Computed values

When Se_{Br} in Li5NBr2 in Immm, #71 (site fraction 1/8) is calculated with r²SCAN, the net spin moment of the cell is 1 μB and the largest spin moment on one atom is 0.365 μB.
We ran GGA-PBEsol on a neutral Cu interstitial in CsNbP2O8 in C2/m (36-atom cell) (remark: doubtful) and found that its net spin moment of the cell is 1 μB.
When Pb_{Ag} in NaAgV2O4F4 in P2/c, #13 (site fraction 1/4) is calculated with PBEsol+U, the net spin moment of the cell is 1 μB and the largest spin moment on one atom is 0.545 μB.
We ran MS-PBEl on Hg3Zn5FeSe9 in P3, #143 (long dopant–dopant distance) and found that its net spin moment of the cell is 8.001 μB and its largest spin moment on one atom is 3.423 μB.
When Pt_{Se}^0 (site 9 of 9) in VPt4SSe9 in P3m1, #156 (45 atoms/cell) is calculated with HSE06+D3(BJ) (remark: doubtful: differences from other cells or methods may come from unequal k-meshes, smearings or other settings), the net spin moment of the cell is 4.465 μB and the largest spin moment on one atom is 1.754 μB.
We ran PBEsol+SOC on Pd substituting for In in zinc-blende InP in F-43m (1 in 16) (remark: doubtful: the moment doesn't fit the electron count, so bands are partly filled on this k-mesh) and found that its net spin moment of the cell is 1.653 μB, its largest spin moment on one atom is 0.437 μB and its largest orbital moment on one atom, in size is 0.047 μB.
We ran GGA-PBEsol on Cr_{La}^0 in LaCrF6 in Fm-3m, #225 (32 atoms/cell) and found that its net spin moment of the cell is 15 μB and its largest spin moment on one atom is 2.641 μB.
When V_{H}^0 (4-fold site) in CsNa2H3 in Immm, #71 (30 atoms/cell) is calculated with r2SCAN+D4, the net spin moment of the cell is 1 μB and the largest spin moment on one atom is 0.018 μB.
When In_{Se}^0 (3-fold site) in YInSe2 in R3m, #160 (28 atoms/cell) is calculated with MS-PBEl (remark: doubtful: the moment doesn't fit the electron count, so bands are partly filled on this k-mesh), the net spin moment of the cell is 0.556 μB and the largest spin moment on one atom is 0.047 μB.
We ran r²SCAN on Hf substituting for Cu in chalcopyrite CuGaTe2 in I-42d (1 in 8) (remark: doubtful: the moment doesn't fit the electron count, so bands are partly filled on this k-mesh) and found that its net spin moment of the cell is 1.672 μB and its largest spin moment on one atom is 0.652 μB.
We ran HSE06 on B_{Ge}^0 in Co6BGe2 in P-62m, #189 (27 atoms/cell) and found that its net spin moment of the cell is 25.33 μB and its largest spin moment on one atom is 1.663 μB.
We ran HSE06 on Ni_{Mn} (site 1 of 2) in Mn3FeS6 in R-3, #148 (site fraction 1/9) (remark: doubtful) and found that its net spin moment of the cell is 36 μB and its largest spin moment on one atom is 4.230 μB.